Task: estimate the transition-state theory on ωB97M-V//r²SCAN+rVV10 result for the reaction Cl* + aniline → NHPh* + HCl on β-Si₃N₄(0001) with Cl and NH coverages of 6.0 and 6.0 nm⁻² (1.50 nm² periodic slab, gas held at 10 Pa) (remark: r2SCAN+rVV10 missed its lab check on sticking probabilities).
Answer: base-10 logarithm of the per-site net rate in s⁻¹ at 150 °C, assuming no competing reactions -18.2, base-10 logarithm of the per-site net rate in s⁻¹ at 250 °C, assuming no competing reactions -15.1, base-10 logarithm of the per-site net rate in s⁻¹ at 350 °C, assuming no competing reactions -12.9 and base-10 logarithm of the per-site net rate in s⁻¹ at 450 °C, assuming no competing reactions -11.3

Task: estimate the transition-state theory on r²SCAN+rVV10 result for the reaction Ru(tmm)(CO)3 → Ru(CO)3* + tmm* (Ru(tmm)(CO)3 = tricarbonyl(trimethylenemethane)ruthenium) at a full inhibitor layer of 1-hexyne (bound by BuCCH → C6H9* + ½ H2; 6.1 per nm²) on bare Cu(111) (1.48 nm² cell, gas at 10 Pa) (remark: not checked against measurements; from a constrained structure, not a true saddle; the final products' energy is unknown; the inhibitors move aside, over an unknown barrier; with estimated vibrations).
Answer: base-10 logarithm of the per-site net rate in s⁻¹ at 150 °C, assuming no competing reactions -46.4, base-10 logarithm of the per-site net rate in s⁻¹ at 250 °C, assuming no competing reactions -37.6 and base-10 logarithm of the per-site net rate in s⁻¹ at 350 °C, assuming no competing reactions -31.6